First-principles data

Compound; Symmetry; Case; Functional; Remark; Energy relative to the Amm2 order [meV/atom]
HfZr2Pt2NiAl3; Ima2; -; HSE12s; doubtful: it includes the strain energy of another functional's geometry; -5.666
PbHg3Te4; Pm; -; PET-MAD-S 1.6 (machine-learned potential); doubtful: a label or description may not fit the structure that was computed; -0.023
GaAl3SbPAs2; Imm2; Imm2 order with 100% unlike pairs; HSE06; -; 7.300
Mg3Y2CuAu; C2; C2 order; AM05; doubtful: it includes the strain energy of another functional's geometry; 4.904
WMoRuCo5; P1; -; HSE06; doubtful: it includes the strain energy of another functional's geometry; -0.834
FeCoB2; P2_1/m; P21/m order with 40% unlike pairs; PET-OMat-S (machine-learned potential); -; 4.066
Yb3Ag2HgGe3; Imm2; -; PBEsol; -; 0.489
NaLi2Ba3SbBi2; Imm2; -; LDA; doubtful: it includes the strain energy of another functional's geometry; -0.061
KTlInF7; Imma; Imm2 order with 0% unlike pairs; HSE06; -; -2.155
Sc2InGaN4; Ima2; -; r2SCAN; -; -14.29
Nb3VAu2; P1; -; PET-OMAD-S (machine-learned potential); -; 9.519
TaV3Cu2; P-1; -; LDA; doubtful: it includes the strain energy of another functional's geometry; 2.864
InGaB2P4; P1; -; HSE06; -; -6.622
SrCaPtCuAl4; C2; C2 order; BEEF-vdW; doubtful: it includes the strain energy of another functional's geometry; 3.363
CdHg3S2TeSe; Imm2; Imm2 order with 100% unlike pairs; PBEsol; -; -8.199
Cd2Hg2SeTe3; Ima2; -; LDA; doubtful: it includes the strain energy of another functional's geometry; 5.820